Calculated properties

Formula & Symmetry & Case & Functional & Remark & Result \\
\hline
In vacancy near the interface of Al$_2$O$_3$ on an In-terminated InP(001) surface & - & d = 6.5 Å from interface 1 on the InP side, upper InP (001) face with cation termination contacting Al$_2$O$_3$, 4×P coordination & r²SCAN & one site in one model; the defect moves or rebonds away from this site; not converged with the cell's size; the same calculation in HSE06 missed its lab check & +1/-3 trap level above the InP valence band edge 0.88 eV \\
ordered Hf$_{0.5}$Zr$_{0.5}$O$_2$ & Pc & La–Y defect pair (La$_{Hf}$–Y$_{Zr}$), polar orthorhombic phase, Hf and Zr in alternate (001) planes, charge -1, spin 1/2, about C1 symmetry, nucleus: Zr with 7 O at 2.04 to 2.22 Å, 3.19 Å from the atom with the most spin & PBEsol on HSE06 geometries & this charge is never the stable one; the defect's images may have set the spin's place; the isotropic part lacks core polarization & b(⁹¹Zr) (axial hf coupling, A∥ = a + 2b) -0.34 MHz \\
amorphous InZnO_x (In/Zn = 1/1) & - & In atom (bonded to 5 O; 2.59 Å from the defect) at interstitial H (charge -1; as a hydroxyl; nearest metals Zn at 2.5 Å, Zn at 2.5 Å, In at 2.6 Å, In at 2.9 Å and In at 3.1 Å) & LAK on r2SCAN geometries & such values missed their lab check, which had only other elements; a learned potential made the glass; it may ionize in a larger cell; metals trap two of the electrons, and in HSE06 such forms are almost never as stable as charge +1; includes a lasting rearrangement of the glass & ¹¹⁵In nuclear quadrupole coupling constant (C_Q) -216 MHz \\
(10-10) α-quartz SiO$_2$ bearing 7.6 vicinal OH groups per nm² & - & etch step (*O)3Si(OH) + HF(g) → (*O)2SiF(OH) + *OH (HF breaking the Si-O back bond), cell area 1.31 nm² & r2SCAN+rVV10 & this method missed its lab check on barriers & E(TS) − E(adsorbed reactants) 1.94 eV; transition-state energy relative to the separated reactants 1.26 eV \\
Ta2N & P-31m & Y on Ta's site & optB86b-vdW on r2SCAN geometries & not checked against measurements & Y impurity formation energy, referenced to bulk Y and bulk Ta 0.40 eV \\
α-quartz GeO2 & P3121 & N on O's site next to N on O's site, charge +1, spin 1/2, about C1 symmetry, nucleus: Ge with 3 O at 1.71 to 1.74 Å and 1 N at 1.92 Å, 2.72 Å from the atom with the most spin & DD-PBE0 on HSE06 geometries & - & germanium-73 quadrupole coupling constant (QCC) -38.3 MHz; local spin population from Voronoi analysis 0.001 electrons \\
monoclinic HfO2 & P21/c & Cd on Hf's site, charge 0 & r²SCAN & such values missed their lab check, which had only other elements & defect-induced change in the 4f binding energy of one hafnium atom 5.4 Å from the center of the defect (initial-state model, relative to the perfect crystal) 0.24 eV \\
SiH$_3$SiHSiH$_3$–H bond-breaking step Si$_3$H$_8$* → SiH$_3$SiHSiH$_3$* + H* on Si-terminated NiSi$_2$(111) with 7.8 CO nm⁻² preadsorbed & - & supercell area of 1.15 nm² & optB88-vdW//rev-vdW-DF2 & the same calculation in rev-vdW-DF2 missed its lab check on clean surfaces' barriers; the surface itself rearranges; the layer rearranges into a lower form than its reference; an adsorbed state may be short-lived; the layer has a lower arrangement that the search missed; counts from the reactant's rearranged layer; the top may be too high, as its layer is in a higher form than the reactant's; the layer is metastable & forward activation barrier from the adsorbed reactant 0.56 eV \\